Computed values

| Crystal | Case | Functional | Remark | Result |
|---|---|---|---|---|
| InGaZnO4 (amorphous) | Ga atom (bonded to 5 O; 3.96 Å from the defect) at an O vacancy holding one H (charge +1; as H on metal; the missing O was bonded to 2 In, 1 Ga and 1 Zn; nearest metals Ga at 1.7 Å, In at 2.4 Å, Zn at 2.6 Å, In at 2.8 Å and Zn at 3.2 Å) | LAK on r2SCAN geometries | such values missed their lab check; a learned potential made the glass | NQCC C_Q for Ga-71 -6.8 MHz |
| Ga2O3 (amorphous) | Ga atom (with a share of the trapped electrons; neighbours O at 1.87, 1.96 and 2.02 Å; nearest metal Ga at 2.63 Å; 1.26 Å from the defect) at an O vacancy (charge 0; the missing O was bonded to 2 Ga; nearest metals Ga at 1.3 Å, Ga at 1.6 Å, Ga at 3.0 Å, Ga at 3.5 Å and Ga at 3.7 Å) | r²SCAN | such values missed their lab check; a learned potential made the glass; includes a lasting rearrangement of the glass | NQCC C_Q for Ga-71 -30.6 MHz; EFG asymmetry parameter η 0.66 |